{"compound": "Cu", "space_group": "Fm-3m", "system": "randomly placed S atoms on Cu sites, 5.8 per 100 lattice sites", "method": "r2SCAN on PBEsol geometries", "rough share of the projected density of states at the Fermi level (on Cu) [%]": 95, "rough share of the projected density of states at the Fermi level (on S) [%]": 5}